Computed values

Si(110):H (1 H per top Si), etch step (*Si)(*SiH)2SiH → the surface without it + SiH2(g) (SiH2 leaving, with its neighbour's H), 1.25 nm² slab model
functional: r²SCAN+rVV10
remark: this method missed its lab check on barriers; a spin crossing wasn't calculated; a structure isn't fully relaxed; for the first to leave a perfect terrace; the products lie above the transition state; the saddle covers only part of the step
activation barrier: 2.91 eV

a free-standing (110) film of 6 cation layers cut from rutile (P42/mnm) TiO2, 2×1 cell, bare, doped with 1 Al for Ti and 1 F for O per 38 Å² cell, dopants in the middle layers
functional: r²SCAN+rVV10
remark: not checked against measurements; the k-mesh can miss a band edge
ionisation energy (face with the higher vacuum level): 7.70 eV
ionisation energy (face with the lower vacuum level): 7.49 eV
electron affinity (face with the higher vacuum level): 5.52 eV
electron affinity (face with the lower vacuum level): 5.32 eV
calculated band gap (counting any surface states): 2.17 eV

amorphous ternary oxide containing indium and gallium in a mole ratio of 1 to 5, In atom (bonded to 6 O; 2.77 Å from the defect) at interstitial H (charge +1; as a hydroxyl; nearest metals Ga at 2.4 Å, Ga at 2.5 Å, Ga at 2.6 Å, In at 2.8 Å and Ga at 2.8 Å)
functional: LAK on r²SCAN geometries
remark: such values missed their lab check, which had only other elements; a learned potential made the glass
quadrupole coupling C_Q of ¹¹⁵In: -118 MHz

m-HfO2, complex formed by Hf-site W and Hf-site Sr, charge -1, spin 1/2, about C1 symmetry, nucleus: W with 7 O at 1.88 to 2.23 Å, part of the defect and with the most spin
functional: DD-PBE0 on HSE06 geometries
remark: transition-metal guests' couplings missed their lab check; the orbital term is left out, and may be large; the isotropic part lacks core polarization
axial ¹⁸³W hyperfine coupling b (A∥ = a + 2b): -32.1 MHz

gas-phase dissociation PtCl2(tmeda)⁺ → PtCl(tmeda)⁺ + Cl, tmeda: tetramethylethylenediamine
functional: ωB97M-V//ωB97X-D3(BJ)
remark: not checked against measurements
dissociation energy at 0 K: 2.26 eV

reaction intermediate along the gas-phase insertion pathway from HfF4 and SiF2 to Hf(SiF3)F3, total spin 0, having both the existing and the new bonds
functional: ωB97M-V//ωB97X-D3(BJ)
remark: not checked against measurements
enthalpy at 298 K relative to the separated reactants: -89.1 kJ/mol

gaseous MnF2, name: manganese difluoride
functional: binary-encounter-Bethe (BEB) theory on G0W0 levels//ωB97X-D3(BJ)
remark: not checked against measurements
peak total electron-impact ionization cross section: 6.07 Å²
electron energy at the peak of the ionization cross section: 114 eV

amorphous ternary oxide containing gallium and zinc in a mole ratio of 2 to 1, O atom (neighbours Ga at 1.89 Å (which has 4 O), Zn at 1.91 Å (3 O), Ga at 2.03 Å (3 O); 2.69 Å from the defect) at an O vacancy (charge 0; the missing O was bonded to 2 Ga and 1 Zn; nearest metals Ga at 1.5 Å, Ga at 1.7 Å, Zn at 2.6 Å, Zn at 3.2 Å and Ga at 3.6 Å)
functional: r2SCAN
remark: not checked against measurements; a learned potential made the glass; with the core hole its sign may differ
initial-state O 1s binding-energy shift (relative to its element's mean in the defect-free film): 0.59 eV
initial-state O 1s binding-energy shift (relative to the same atom without the defect): 0.32 eV

amorphous ternary oxide containing indium and zinc in a mole ratio of 1 to 5, Zn atom (bonded to 5 O; to 4 O without the defect; 3.86 Å from the defect) at interstitial H (charge -1; as H on metal; nearest metals Zn at 1.7 Å, In at 1.9 Å, In at 2.8 Å, Zn at 2.8 Å and Zn at 2.9 Å)
functional: HSE06 on r²SCAN geometries
remark: such values missed their lab check; a learned potential made the glass; usually not the lowest form at this charge
quadrupole coupling C_Q of ⁶⁷Zn: -11.3 MHz

amorphous In-Ga oxide (In:Ga = 1:2), O atom (bonded to 3 In; to 3 In and 1 Ga without the defect; 2.27 Å from the defect) at an O vacancy (charge 0; the missing O was bonded to 3 In and 1 Ga; nearest metals Ga at 1.8 Å, In at 2.0 Å, In at 2.0 Å, In at 2.8 Å and In at 3.6 Å)
functional: r2SCAN
remark: such values missed their lab check; a learned potential made the glass
quadrupole coupling C_Q of ¹⁷O: 3.34 MHz
field-gradient asymmetry η: 0.56

Cu (Fm-3m), cleavage through a sheet of interstitial O in the (100) plane, 3.92 O per nm² or 1 per 4 primitive cells of the plane, neutral cell, cut between atomic planes 1.79 Å apart, with O on the relaxed surface after cleaving
functional: r2SCAN
work function (of the face with O): 5.04 eV

gas-phase protonolysis TS for MoBr4 + (CH3)2NNH2 → Mo(CH3N(CH3)NH)Br3 + HBr, along the triplet reaction coordinate
functional: ωB97X-D3(BJ)
magnitude of the imaginary frequency: 247 cm-1
total Hirshfeld charge on the first reactant's atoms: -0.22 e
net spin population on the first reactant's atoms: 1.95

amorphous ternary oxide containing indium and gallium in a mole ratio of 3 to 1, In atom (neighbours O at 2.00, 2.04, 2.10 and 2.14 Å; nearest metal Ga at 3.25 Å; 2.12 Å from the defect) at an O vacancy (charge +2; the missing O was bonded to 3 In and 1 Ga; nearest metals In at 2.1 Å, In at 2.2 Å, In at 2.6 Å, Ga at 2.6 Å and In at 3.6 Å)
functional: HSE06 ΔSCF on r²SCAN geometries
remark: not checked against measurements; a learned potential made the glass; without the cell's charged background, about 0.2 eV higher per unit of positive charge
core-level In 3d binding-energy shift (relative to its element's mean in the defect-free film): 0.52 eV

amorphous In-Ga-Zn oxide (In:Ga:Zn = 1:1:4), O atom (bonded to 4 Zn; 3.85 Å from the defect) at an O vacancy (charge 0; the missing O was bonded to 1 Ga and 2 Zn; nearest metals Ga at 1.5 Å, Zn at 1.7 Å, Zn at 2.2 Å, Zn at 3.1 Å and Zn at 3.2 Å)
functional: LAK on r²SCAN geometries
remark: such values missed their lab check; a learned potential made the glass; the sign means little, as η is near 1
quadrupole coupling C_Q of ¹⁷O: 1.90 MHz

the reaction Mo(C6H6)2* → Mo(cyclo[CCHCHCHCHCH])(C6H6)* + H* on Si-terminated tetragonal MoSi2(112) precovered with 6.1 Cl per nm², 1.65 nm² cell
functional: r²SCAN+rVV10//rev-vdW-DF2
remark: the same calculation in rev-vdW-DF2 missed its lab check on clean surfaces' barriers; the surface itself rearranges; the layer rearranges into a higher form than its reference, and a lower one may exist; the search may have missed a lower arrangement of the layer; may include a further rebuilding of the surface; any barrier to entering the layer is left out; only an estimate, as no saddle converged
energy of the transition state relative to the gas-phase reactant: -0.16 eV

4H-SiC(0001), with one H on each top Si atom, after replacing 6.1 H per nm² by Br, 0.98 nm² cell
functional: HSE06//r²SCAN+rVV10
remark: on the hexagonally stacked one of this polytype's two terraces; r2SCAN+rVV10 missed its lab check on level shifts
highest occupied level of the slab's upper half (relative to vacuum): -7.14 eV
lowest unoccupied level of the slab's upper half (relative to vacuum): -3.65 eV

reaction MoOCl4(g) + 4/3 Al(CH3)3(g) → Mo(s) + 4/3 AlCl3(g) + CO(g) + 3/2 H2(g) + 3 CH3(g)
functional: ωB97M-V with measured sublimation enthalpies
remark: this method missed its lab check
reaction enthalpy at 298 K: 1.49 eV

transition state of the gas-phase ligand exchange Ni(tmeda)Cl2 + SiH(CH3)3 → NiH(tmeda)Cl + SiCl(CH3)3, triplet path; tmeda: tetramethylethylenediamine
functional: ωB97X-D3(BJ)
magnitude of the imaginary frequency: 105 cm-1
Ni-Si distance (additional bond between the two reactants): 2.81 Å
Ni-Si Mayer bond order (additional bond between the two reactants): 0.21
total Hirshfeld charge on the first reactant's atoms: 0.09 e
net spin population on the first reactant's atoms: 1.89

reaction NiH(tmeda)Cl* → Ni(tmeda)Cl* + H* on Al-terminated NiAl(100), tmeda: tetramethylethylenediamine
functional: rev-vdW-DF2
remark: this method missed its lab check
activation barrier from the adsorbed reactant: 0.50 eV

SrF2(111) surface, reaction Sr(C2H5)* + F* + Zn(C2H5)2(g) → Sr(C2H5)2* + ZnF(C2H5)(g) at a top Sr atom (originally bonded to 7 F), A = 1.29 nm² per surface cell
functional: RPBE//r²SCAN+rVV10
remark: not checked against measurements
reaction energy of the ligand's uptake: 2.31 eV

SiO2(101) surface (α-cristobalite) bearing 4.9 OH/nm² as single silanols, reaction O-AlEt2* + O3 → O-AlEt(CH2CH2-OOOH)* (oxidant's insertion; following O-H* + AlEt3 → O-AlEt2* + C2H6; the grafted Al is bonded to one O and one OH of the surface), lateral cell area of 1.63 nm²
functional: HSE06-D3(BJ)//r²SCAN+rVV10
remark: not checked against measurements; a structure isn't fully relaxed; an electron probably moves on adsorption; its electronic state is in doubt; the surface has already gained unpaired spins
adsorption energy before reaction (negative if bound): -1.30 eV

beta-Ga2O3, Ga-site Ta, 6-coordinate Ga site, mean Ga–O bond length 2.00 Å, spin-only moments 0 μB (charge +2) and 1 μB (charge +1)
functional: HISS
remark: such values missed their lab check
relaxation energy (charge +2, from the geometry of charge +1): 1.16 eV
Huang Rhys factor (charge +2, from the geometry of charge +1): 22
effective phonon energy (charge +2, along the +2/+1 configuration coordinate): 47 meV
relaxation energy (charge +1, from the geometry of charge +2): 1.16 eV
Huang Rhys factor (charge +1, from the geometry of charge +2): 22
effective phonon energy (charge +1, along the +2/+1 configuration coordinate): 47 meV

CH adsorbed on Si-terminated tetragonal WSi2(112) precovered with 14.5 Si per nm², 1.24 nm² cell
functional: RPBE//rev-vdW-DF2
remark: the same calculation in rev-vdW-DF2 missed its lab check on clean surfaces; the surface itself rearranges; the search may have missed a lower arrangement of the layer
change in adsorption energy from the clean surface (positive if weaker): -0.32 eV

zinc-blende GaSb, complex formed by a Sb monovacancy and Sb-site Si, charge 0, C1 symmetry, local vibrational mode: the 3rd highest of 3
functional: HSE06 at r²SCAN's lattice
harmonic wavenumber (64-site cell, one k-point): 322 cm-1

aqueous cleavage of the Si-O bond of SiF-O at a corner of the prism Si6O9, on the edge between its two triangles, whose other corners bear H (a cluster model of SiO2) by OH⁻, extra explicit waters: 3, etchant: 1 M, mechanism: associative
functional: PBE0-D3(BJ)/SMD//B3LYP-D4
remark: this method missed its lab check
Gibbs energy of the reactant complex relative to the separated reactants (25 °C): 38.1 kJ/mol
Gibbs energy of the first transition state relative to the separated reactants (Si-O forms and H transfer, 25 °C): 50.2 kJ/mol
Gibbs energy of the intermediate relative to the separated reactants (adduct, 25 °C): -39.4 kJ/mol
Gibbs energy of the second transition state relative to the separated reactants (Si-O breaks, 25 °C): 5.0 kJ/mol
Gibbs energy of the product complex relative to the separated reactants (25 °C): -45.3 kJ/mol

the reaction CH3CH2I* → CH2CH2I* + H* on Ru(0001) precovered with 2.9 PF3 per nm², 1.02 nm² cell
functional: rev-vdW-DF2
remark: this method missed its lab check on clean surfaces' barriers; any barrier to entering the layer is left out
energy of the transition state relative to the gas-phase reactant: -0.66 eV

amorphous In-Ga-Zn-O (In:Ga:Zn = 3:1:2), O atom (bonded to 2 In and 2 Zn; 2.72 Å from the defect) at an O vacancy with one H 3.6 Å away (charge -1; as H on metal; the missing O was bonded to 3 In and 1 Ga; the metals nearest to the vacant site are Zn at 1.5 Å, Ga at 1.6 Å, In at 2.5 Å, Zn at 2.8 Å and Zn at 3.5 Å)
functional: r2SCAN
remark: not checked against measurements; a learned potential made the glass; it may ionize in a larger cell; metals trap two of the electrons, and in HSE06 such forms are almost never as stable as charge +1; without the cell's charged background, about 0.2 eV higher per unit of positive charge; with the core hole its sign may differ
initial-state O 1s binding-energy shift (relative to its element's mean in the defect-free film): -0.54 eV
initial-state O 1s binding-energy shift (relative to the same atom without the defect): -0.07 eV

homogeneous gas reaction in which WO2Cl2 and SiH2Cl2 swap ligands to yield WH(O)2Cl and SiHCl3
functional: transition-state theory with Eckart tunneling on PW6B95-D3(BJ)//ωB97X-D3(BJ)
remark: not checked against measurements
log10 of the rate constant in cm³ molecule⁻¹ s⁻¹ (100 °C, high-pressure limit): -29.0
log10 of the rate constant in cm³ molecule⁻¹ s⁻¹ (200 °C, high-pressure limit): -26.1
log10 of the rate constant in cm³ molecule⁻¹ s⁻¹ (300 °C, high-pressure limit): -24.2
log10 of the rate constant in cm³ molecule⁻¹ s⁻¹ (400 °C, high-pressure limit): -22.8

Ta2C (P-3m1), N migration by the interstitial mechanism, in the fastest direction, within the (001) plane
functional: r²SCAN + harmonic transition-state theory
remark: not checked against measurements; one saddle of the network is mostly a move of host atoms, with an assumed prefactor
log10 of the diffusivity in m²/s (100 °C): -40.2
log10 of the diffusivity in m²/s (400 °C): -25.0
log10 of the diffusivity in m²/s (800 °C): -17.9
activation energy of diffusion (Arrhenius slope at 400 °C): 2.53 eV
log10 of the diffusion prefactor D0 in m²/s (400 °C): -6.1

gaseous Co(NH2)(iPr-amd)⁺, quintet, cation of: amido(N,N'-diisopropylacetamidinato)cobalt
functional: ωB97M-V//ωB97X-D3(BJ)
remark: the triplet is spin-contaminated, so the true gap may differ much; a ground state's spin is unsure
electronic energy of the triplet relative to the quintet: 0.04 eV

wurtzite CdSe (P63mc) with I on 2.78% of the Se sites (4.9×10²⁰ cm⁻³), periodic array of neutral dopants, at the undoped r2SCAN+rVV10 lattice, no spin-orbit coupling
functional: r2SCAN
remark: the same calculation in HSE06 missed its lab check
Fermi level above the valence band edge: 2.214 eV
rise of the absorption edge: 1.238 eV
optical effective mass of the electrons: 0.334 m_e
unscreened plasma energy: 1.42 eV

amorphous ternary oxide containing gallium and zinc in a mole ratio of 5 to 1, Zn atom (bonded to 5 O; 3.13 Å from the defect) at interstitial H (charge +1; as a hydroxyl; nearest metals Ga at 2.4 Å, Ga at 2.4 Å, Ga at 2.6 Å, Zn at 2.7 Å and Zn at 3.1 Å)
functional: r2SCAN
remark: such values missed their lab check; a learned potential made the glass
quadrupole coupling C_Q of ⁶⁷Zn: -26.3 MHz
field-gradient asymmetry η: 0.57